Simulation summary

PBEsol gives the molybdenum carbide Mo₆C₅ (C2/m) an elastic Debye temperature θD of 569.1 K.

PBEsol predicts that the calcium palladium germanide CaPdGe (P2₁/c) has an elastic Debye temperature θD of 266.3 K.

PBEsol predicts that the calcium magnesium arsenide CaMg₅As₄ (P3̄m1) has an elastic Debye temperature θD of 351.8 K.

r2SCAN predicts that intermetallic YTiPt₂ (P4/mmm) (fixed YHfPt₂ cell) has an elastic Debye temperature θD of 196.8 K.

PBEsol predicts that the strontium cadmium hydride Sr₂CdH₆ (P3̄m1) has an elastic Debye temperature θD of 406.1 K.

HSE06 gives silver telluride (Cmcm) (remark: doubtful: it relaxed to a cell whose proportions differ from the given one's by over 8%) an elastic Debye temperature θD of 112.8 K. Experiment gives Ag2Te (α, monoclinic, P21/c) a Debye temperature of 150 K (80 K).

vdW-DF-cx predicts that CaLaZn (I4mm) has an elastic Debye temperature θD of 243.3 K.

HSE06 gives Rb2GeSb2 (Ibam) an elastic Debye temperature θD of 132.2 K.

r2SCAN predicts that Bi₂CN₂O₂ (P3̄m1) has an elastic Debye temperature θD of 247.7 K.

PBEsol gives intermetallic SrCoIn (Pnma) an elastic Debye temperature θD of 221.4 K.

SevenNet-l3i5 (machine-learned potential) gives CrPt2Cd (P4/mmm) an elastic Debye temperature θD of 271.1 K.

PET-OMAD-S (machine-learned potential) gives SnSi4 (Imm2) an elastic Debye temperature θD of 394.9 K.

rVV10 predicts that CdSr₂O₂I₂ (C2/m) has an elastic Debye temperature θD of 196.5 K.

PBEsol gives the titanium carbide Ti₃C (Pnma) an elastic Debye temperature θD of 604.5 K.

r2SCAN predicts that intermetallic VIr₂Zn (P4/mmm) has an elastic Debye temperature θD of 350.0 K.

PET-OMat-S (machine-learned potential) predicts that intermetallic FeCo₃ (Pmmn) has an elastic Debye temperature θD of 426.9 K.